Computed values

We ran r²SCAN+rVV10 with HSE06 band edges on Fe on the Al site (FeAl) in ordered AlSb0.5As0.5 [P-4m2] (atomically ordered alloy, growth limit most favourable to defect formation, iron and aluminum chemical potentials of -0.1 and -0.48 eV, respectively, measured from the elements) (remark: the defect may not keep this charge in a larger cell; not checked against measurements) and found that its defect formation energy at the valence band maximum (q = +1) is 1.49 eV. We ran r²SCAN with HSE06 band edges on interstitial Ta in HfSiO4 [I41/amd] (in the growth that favours it most, with chemical potentials relative to the elements of -0.46 eV for Ta) (remark: a lower state may be missing; not checked against measurements) and found that its defect formation energy at the valence band maximum (q = +2) is -0.62 eV, its defect formation energy at the valence band maximum (q = +1) is 4.07 eV, its defect formation energy at the valence band maximum (q = 0) is 9.23 eV, its defect formation energy at the valence band maximum (q = -1) is 14.50 eV, its defect formation energy at the valence band maximum (q = -2) is 20.65 eV and its defect formation energy at the valence band maximum (q = -4) is 33.13 eV. When Ag in an interstitial position (Ag_{i}) in ordered AlSb0.75As0.25 [P-43m] (ordered alloy, at the chemical-potential limit that minimizes the defect formation energy, μ_Ag = 0 eV referenced to the element) is calculated with r²SCAN+rVV10 with HSE06 band edges + a hydrogenic model with r²SCAN's band mass (remark: a lower state may be missing; not checked against measurements), the defect formation energy at the valence band maximum (q = 0) is 1.81 eV. We ran r²SCAN with HSE06 band edges on W on the Al site (WAl) in luzonite-type Ga0.75Al0.25As (atomically ordered alloy, growth limit most favourable to defect formation, tungsten and aluminum chemical potentials of 0 and -1.09 eV, respectively, measured from the elements) (remark: not converged with the cell's size; not checked against measurements) and found that its defect formation energy at the valence band maximum (q = +2) is 2.06 eV. When Pd in an interstitial position (Pd_{i}) in ordered Ga0.5Al0.5Sb [P-4m2] (ordered alloy, at the chemical-potential limit that minimizes the defect formation energy, μ_Pd = -1.36 eV referenced to the element) is calculated with r²SCAN+rVV10 with HSE06 band edges (remark: a lower state may be missing; not checked against measurements), the defect formation energy at the valence band maximum (q = 0) is 1.72 eV and the E_form (EF at midgap) is 1.72 eV. When Au in an interstitial position (Au_{i}) in ordered In0.125Al0.875N [Cm] (ordered alloy, Au chemical potential of -0.94 eV with respect to elemental gold) is calculated with r²SCAN with HSE06 band edges (remark: a lower state may be missing; an unsure finite-size correction; not checked against measurements), the defect formation energy at the valence band maximum (q = +4) is 5.38 eV, the defect formation energy at the valence band maximum (q = +3) is 5.44 eV and the defect formation energy at the valence band maximum (q = +2) is 5.76 eV. We ran hybrid DFT (HSE06) on Br on the O site (BrO) in cubic Sc2O3 (each chemical potential set to the energy per atom of the pure element) (remark: an unsure finite-size correction; not checked against measurements) and found that its defect formation energy at the valence band maximum (q = +5) is 0.01 eV. We ran r²SCAN with HSE06 band edges on Fe on the In site (FeIn) in ordered In0.25Al0.75As [P-43m] (atomically ordered alloy, growth limit most favourable to defect formation, iron and indium chemical potentials of 0 and -0.56 eV, respectively, measured from the elements) (remark: not converged with the cell's size; not checked against measurements) and found that its defect formation energy at the valence band maximum (q = +1) is 1.11 eV. We ran r²SCAN with HSE06 band edges on interstitial Ta in ZrSiO4 [I41/amd] (in the growth that favours it most, with chemical potentials relative to the elements of -0.46 eV for Ta) (remark: a lower state may be missing; an unsure finite-size correction; not checked against measurements) and found that its defect formation energy at the valence band maximum (q = +5) is -10.29 eV, its defect formation energy at the valence band maximum (q = +4) is -7.82 eV, its defect formation energy at the valence band maximum (q = +3) is -4.99 eV, its defect formation energy at the valence band maximum (q = -5) is 38.79 eV and its E_form (EF at midgap) is 4.68 eV. We ran hybrid DFT (HSE06) on As on O's site in rhombohedral BaTiO3 [R3m] (with the pure elements as reservoirs) (remark: not checked against measurements) and found that its defect formation energy at the valence band maximum (q = +3) is 0.36 eV. When N on the Te site (NTe) in ordered Mg0.75Cd0.25Te [P-43m] (atomically ordered alloy, growth limit most favourable to defect formation, nitrogen and tellurium chemical potentials of -1.03 and -1.03 eV, respectively, measured from the elements) is calculated with r²SCAN+rVV10 with HSE06 band edges + a polaron self-interaction correction (remark: not checked against measurements), the defect formation energy at the valence band maximum (q = 0) is 2.96 eV. When Cu on the Mg site (CuMg) in ordered Mg0.125Zn0.875Se [F-43m] (atomically ordered alloy, growth limit most favourable to defect formation, copper and magnesium chemical potentials of -0.15 and -2.69 eV, respectively, measured from the elements) is calculated with r²SCAN with HSE06 band edges (remark: not checked against measurements), the defect formation energy at the valence band maximum (q = -1) is 1.43 eV.